Formula & Symmetry & Method & Remark & Electronic thermal conductivity by Wiedemann Franz at 300 K (PBEsol) [W/(m K)] & Bulk over shear modulus & Longitudinal sound speed [km/s] & Transverse sound speed [km/s] & Mean sound speed [km/s] & Debye temperature [K] & Minimum lattice thermal conductivity [W/(m K)] \\
\hline
NbSe3 & P21/m & r2SCAN+rVV10 & metallic, and in good metals electrons carry most of the heat & 2.9 & 1.67 & 3.59 & 2.07 & 2.30 & 246 & 0.55 \\